Simulation summary

DFT (PBEsol) run on zinc blende AlN with Be on 8.33% of the cation sites and Si on 8.33% of the cation sites, stress-free, one quasi-random Al40Be4Si4N48 cell (remark: the same calculation in HSE06 missed its lab check) finished: calculated band-gap energy (counting any defect levels) = 2.64 eV